DFT results

formula; space group; case; method; remark; net spin on all the Al atoms [electrons]; net spin on all the Be atoms [electrons]; net spin on all the N atoms [electrons]; net spin on all the Zn atoms [electrons]
wurtzite AlN; P63mc; Be on Al's site next to Zn on Al's site, charge +1, spin 3/2, about Cs symmetry; DD-PBE0 on HSE06 geometries; "a lower, rearranged state exists; a state with opposed spins is lower; the ground state is unsure"; 0.01; 0.01; 2.87; 0.10